Computed values

ordered Cd$_{0.5}$Zn$_{0.5}$Te in Pmm2, #25 | hybrid DFT (HSE06) | ΔE vs. I$\bar{4}$2d order: 6.787 meV atom⁻¹
Ta$_{2}$Ag$_{9}$Ni in P4/mmm, #123, on the lattice of Ta2Pt9Ni | DFT (LDA) (remark: doubtful: a missing or small moment may come from starting with too little spin, or none) | magnetization M: 0.00 μ_B/atom
Nb$_{2}$CSe$_{2}$ in R$\bar{3}$m, #166, on the lattice of Nb2CS2 | r2SCAN+D3(BJ) | density of states within about 0.2 eV of the Fermi energy: 0.226 states/eV per atom
La3Rh4Sn4 in Immm, on the lattice of La3Rh4Ge4 | DFT (PBEsol) | density of states within about 0.4 eV of the Fermi energy: 0.593 states/eV per atom
cubic K$_{2}$SnCl$_{6}$ in Fm$\bar{3}$m, #225, -2.25% uniaxial strain along [110] | PBE0 | theoretical band-gap energy: 4.42 eV
Y$_{6}$ScBN$_{8}$ in P2/m, #10 | DFT (r2SCAN) | ⟨d$_{NN}$⟩ (B site, 6-fold coordination): 2.282 Å
FeNi$_{2}$Sb in Fm$\bar{3}$m, #225 | PET-OMat-S (machine-learned potential) (remark: not the ground state) | formation energy per atom: 0.03 eV/atom
ScGe$_{3}$O$_{6}$H$_{3}$ in R3m, #160 | DFT (r2SCAN) | m$_{e}$*: 0.86 m0
GeIBr2 in C2/m, at 1 GPa | GLLB-SC | m$_{e}$*: 1.11 m0
YPt$_{2}$Sb in P6$_{3}$/mmc, #194 | DFT (PBEsol) | density of states within about 0.2 eV of the Fermi energy: 0.643 states/eV per atom
Rn in P6$_{3}$/mmc, #194 | HSE06+D3 (remark: doubtful: two programs disagree under rVV10) | V/N: 76.9 Å³ per atom
CsMgF$_{3}$ in Pm$\bar{3}$m, #221, started as I4/mcm | PET-MAD-S 1.6 (machine-learned potential) | V/N: 14.7 Å³ per atom
Sr$_{2}$SnO$_{4}$ in Fddd, #70 | r2SCAN+D3(BJ) | formation energy per atom: -2.60 eV/atom
MnCO3 in P2/c, spins up-up-down | SCAN0 | maximum spin magnetic moment on a single atom: 4.630 Bohr magnetons | E − E(FM start): -4.749 meV per Mn atom [experiment: MnCO3 (calcite, R-3c): ordered moment = 5 μB (for Mn)]
CuBiTe$_{2}$ in I$\bar{4}$2d, #122 | SevenNet-0 (machine-learned potential) | elastic modulus C$_{44}$: 4.42 GPa | Poisson's ratio (Voigt–Reuss–Hill average): 0.450 | longitudinal wave velocity of the polycrystalline aggregate: 2.607 km/s | polycrystalline transverse sound velocity: 0.785 km/s | Debye temperature derived from elastic moduli: 81.97 K
Y$_{2}$Co$_{5}$P$_{2}$ in P4/mmm, #123, -3% biaxial strain in the (001) plane | DFT (PBEsol) | lattice constant a: 3.720 Å | unit cell dimension c: 8.525 Å | ρ: 7.520 g/cm3 | mean nearest-neighbor separation: 2.320 Å | min. P–1NN distance: 2.116 Å | distance from phosphorus to the furthest atom in its first coordination sphere: 2.116 Å
Ni$_{4}$SnSb in P4mm, #99, +1.5% shear strain between [001] and [110] | r2SCAN+rVV10 | density of states within about 0.2 eV of the Fermi energy: 0.646 states/eV per atom | strain energy E$_{s}$: 0.458 meV atom⁻¹ | stress in shear: 0.688 GPa
CdAlInS$_{2}$Te$_{2}$ in C2, #5 | DFT (PBEsol) | theoretical band-gap energy: 1.10 eV
15R-SiC, +0.75% shear strain between [11-20] and [1-100] | r2SCAN+D4 (remark: doubtful) | m$_{e}$*: 0.35 m0 [experiment: unstrained SiC (15R, R3m): electron mass = 1 m_e]
ideal beta-cristobalite SiO$_{2}$, +3% uniaxial strain along [111] | DFT (PBEsol) | strain energy E$_{s}$: 9.493 meV atom⁻¹ | σ (uniaxial, tension positive): 6.152 GPa
HfSc$_{2}$Pt$_{2}$Ag$_{3}$ in Amm2, #38 | hybrid DFT (HSE06) | V/N: 19.1 Å³ per atom
Fe4MnGa5 in P4/mmm | MACE-MPA-0 (machine-learned potential) | formation energy per atom: -0.08 eV/atom
Ni$_{6}$Al$_{5}$Ge in Cmmm, #65 | PBEsol+DMFT | largest persistent d-electron local moment in the paramagnet: 0.034 Bohr magnetons | largest equal-time local magnetic moment of any d shell: 0.932 Bohr magnetons | quasiparticle mass renormalisation: 1.147
CuAgAl2Te4 in Ama2 | DFT (r2SCAN) | formation energy per atom: -0.36 eV/atom
Cd$_{5}$HgO$_{6}$ in C2/m, #12, +1.6% biaxial strain in the (001) plane | TASK (remark: doubtful: so small a gap may close between the k-points) | median photon energy of the optical transitions: 5.969 eV
AlOBr in Pmmn, #59 | HSE06+D3(BJ) | theoretical minimum direct energy gap: 5.867 eV
MgCu$_{2}$I$_{4}$ in I$\bar{4}$2m, #121 | GFN1-xTB (tight binding) | theoretical band-gap energy: 2.38 eV
Mo$_{5}$Mn$_{3}$ in P4/mmm, #123 | DFT (PBEsol) | magnetization M: 0.37 μ_B/atom
TaPtNi$_{2}$ in P4/mmm, #123 | DFT (r2SCAN) | formation energy per atom: -0.37 eV/atom
Ga$_{2}$Se$_{3}$S$_{2}$ in Cm, #8 | r2SCAN+rVV10 | theoretical minimum direct energy gap: 1.711 eV
RuBi$_{2}$O$_{6}$ in C2/m, #12, +1.6% biaxial strain in the (100) plane | DFT (r2SCAN) | distance from bismuth to the furthest atom in its first coordination sphere: 2.729 Å | lattice strain perpendicular to the (100) planes: -1.936 %
CsCl-type RuGa, +1.5% biaxial strain in the (001) plane | optB88-vdW (remark: without LO-TO splitting) | top zone-centre optical mode: 204 1/cm